Calculated properties

Q: What does r2SCAN+rVV10 give for initially bare tetragonal SrTiO3(001), TiO2-ended, after replacing 5.0 O per nm² by S (lateral cell area of 1.21 nm²) (remark: a rebuilt layer, which a real surface needn't reach; from a provisional projection)?
A: The ⟨ICOHP⟩_S–Sr for added S bonded to 1 Sr and 2 Ti is -1.03 eV, the mean sulfur–strontium bond order ICOBI for newly added sulfur bonded to 1 strontium and 2 titanium is 0.16, the mean S-Ti ICOHP for added S bonded to 1 Sr and 2 Ti is -3.55 eV and the average S–Ti bond order (ICOBI) for added S coordinated to 1 Sr and 2 Ti is 0.79.